compound  symmetry  case  method  remark  result
HfSnS3Te  P3m1  -  rVV10  doubtful  density of states within about 0.4 eV of the Fermi level 0.384 states/eV per atom
Ca2ScPd4Ge3  P-4m2  neutral Ge-on-Pd antisite (site 1 of 3), 30-atom cell  r2SCAN+SOC  -  density of states within about 0.4 eV of the Fermi level 0.508 states/eV per atom
ZrTaSe4  P-3m1  Bi substituting for Se (next to 3 Ta), 1 in 16  vdW-DF3-opt1  -  density of states within about 0.4 eV of the Fermi level 0.398 states/eV per atom
A15 Mo3Ir  -  Ti_Mo center, site fraction 1/24  r2SCAN  -  density of states within about 0.4 eV of the Fermi level 1.016 states/eV per atom
ordered Sn0.25Ge0.75  I-42d, tetragonal  V_Sn^{0} center, periodic cell with 32 atoms  r2SCAN  -  density of states within about 0.4 eV of the Fermi level 0.195 states/eV per atom
Sr4Pd6Cu2SnSb7  Imm2, orthorhombic  distant pair  HSE06  -  density of states within about 0.4 eV of the Fermi level 0.329 states/eV per atom
LaTa2N4  Cmcm  neutral Ta vacancy, 42-atom cell  PBEsol  -  density of states within about 0.4 eV of the Fermi level 0.057 states/eV per atom
La5Zn3  P4/mmm, tetragonal  Ga_Zn center (site 1 of 2), site fraction 1/12  PBEsol  -  density of states within about 0.4 eV of the Fermi level 1.035 states/eV per atom
Ca3YAl8  P3m1, trigonal  -  EV93  -  density of states within about 0.4 eV of the Fermi level 0.516 states/eV per atom
Sc6SnSe5  C2/m, monoclinic  -  HSE06  -  density of states within about 0.4 eV of the Fermi level 0.442 states/eV per atom
ordered Mg0.6Zn0.4  C2/m, monoclinic  Cd_Zn center, site fraction 1/12  vdW-DF-cx  -  density of states within about 0.4 eV of the Fermi level 0.310 states/eV per atom
ordered Mg0.25Zn0.75Rh  R-3m, rhombohedral  V_Zn^{0} center (site 2 of 2), periodic cell with 32 atoms  PBEsol  -  density of states within about 0.4 eV of the Fermi level 0.959 states/eV per atom
RuAgBi2O6  R3  neutral O vacancy (site 1 of 2), 30-atom cell  PBEsol  doubtful: the moment doesn't fit the electron count, so bands are partly filled on this k-mesh  density of states within about 0.4 eV of the Fermi level 0.414 states/eV per atom; spin polarisation near the Fermi level -14.56 %; net spin moment of the cell 2.039 μB; largest spin moment on one atom 1.103 μB
Ta3W4N7  P-6m2, hexagonal  Sn_W center (site 1 of 2), 25% Sn-doped  HSE06  -  density of states within about 0.4 eV of the Fermi level 0.219 states/eV per atom
Ba2Ag3Al4Sn  C222, orthorhombic  In_Al center (site 3 of 3), site fraction 1/12  HSE06  -  density of states within about 0.4 eV of the Fermi level 0.424 states/eV per atom
MgLa2Sn9  P4/mmm, tetragonal  -  MS-PBEl  -  density of states within about 0.4 eV of the Fermi level 0.493 states/eV per atom
Zr6FeAl2  P-62m, hexagonal  -  r2SCAN  -  density of states within about 0.4 eV of the Fermi level 1.002 states/eV per atom
YNi3Si3  I4/mmm  Cu substituting for Ni (5-fold site), 1 in 12  r2SCAN+rVV10  -  density of states within about 0.4 eV of the Fermi level 0.348 states/eV per atom
Sc4AgGa2Al  R-3m, rhombohedral  V_Ag^{0} center, periodic cell with 32 atoms  r2SCAN  -  density of states within about 0.4 eV of the Fermi level 0.673 states/eV per atom
Pd2Ag7  P-62m, hexagonal  Li_Ag center (13-fold site), site fraction 1/21  HSE06  -  density of states within about 0.4 eV of the Fermi level 0.231 states/eV per atom
HfNbWC3  P3m1, trigonal  -  HSE06  -  density of states within about 0.4 eV of the Fermi level 0.280 states/eV per atom
Y3AsS2  Immm  neutral S interstitial, 30-atom cell  HISS  -  density of states within about 0.4 eV of the Fermi level 0.268 states/eV per atom
Cr3PtAu4  Cmmm, orthorhombic  -  r2SCAN  not the ground state  density of states within about 0.4 eV of the Fermi level 0.735 states/eV per atom; spin polarisation near the Fermi level 62.32 %; shear modulus (Hill average) 36.84 GPa; Young's modulus (Hill average) 101.4 GPa; largest spin moment on one atom 3.892 μB; energy of mixing from Cr3Pt5 and Cr3Au5 in the Cmmm structure 30.66 meV/atom
1T-SiTe2  P-3m1  Al substituting for Si, 4.17% Al  rVV10  -  density of states within about 0.4 eV of the Fermi level 0.572 states/eV per atom
Ni9Ge2As  P4/mmm, tetragonal  Ge_Ni^{0} center (site 4 of 4), periodic cell with 48 atoms  PBEsol  -  density of states within about 0.4 eV of the Fermi level 0.688 states/eV per atom
Ba5Ag2Sn  Fmmm, orthorhombic  Ag_i^{0} center, periodic cell with 32 atoms  HSE06  -  density of states within about 0.4 eV of the Fermi level 0.733 states/eV per atom
Ca5AuSi2  Fmmm, orthorhombic  Ga_Si center, site fraction 1/8  PBEsol  -  density of states within about 0.4 eV of the Fermi level 0.614 states/eV per atom
Co3Ni3Cu  P6_3/m, hexagonal  -  r2SCAN  -  density of states within about 0.4 eV of the Fermi level 0.930 states/eV per atom; spin polarisation near the Fermi level -68.79 %; largest spin moment on one atom 1.996 μB
ditungsten boride (W2B)  I4/mcm, tetragonal  Se_B center, site fraction 1/8  LDA  -  density of states within about 0.4 eV of the Fermi level 0.563 states/eV per atom
TiW2Al5  P4/mmm, tetragonal  -  optB86b-vdW  -  density of states within about 0.4 eV of the Fermi level 0.631 states/eV per atom
BaAg2Zn2  I4/mmm  Hg substituting for Zn, 1 in 10  r2SCAN  -  density of states within about 0.4 eV of the Fermi level 0.467 states/eV per atom
Mn4ZnN3  P6_3/mmc, hexagonal  Al_Zn center, 25% Al-doped  PBEsol  -  density of states within about 0.4 eV of the Fermi level 0.633 states/eV per atom; spin polarisation near the Fermi level -21.60 %; net spin moment of the cell 32.53 μB; largest spin moment on one atom 2.262 μB